orthorhombic Tb2B2C3 (No. 65) | r²SCAN | colour CIELAB (L*) 74 | colour CIELAB (a*) 0.00 | colour CIELAB (b*) 6 | colour CIELAB (C*) 6
beta-BeCl2 | r²SCAN | distance to the next valence band 0.00 eV
monoclinic Ti4Zn5Ga (No. 12) | r²SCAN | resistivity times mean free path along worst axis 41.5 ×10⁻¹⁶ Ω m²
monoclinic AuSe2Br (No. 8) | r²SCAN+rVV10 | interband ε2 (0.5 eV) 2.4 | interband ε2 (0.75 eV) 5.3 | interband ε2 (1 eV) 12 | interband ε2 (1.25 eV) 14 | interband ε2 (1.5 eV) 19 | interband ε2 (2 eV) 17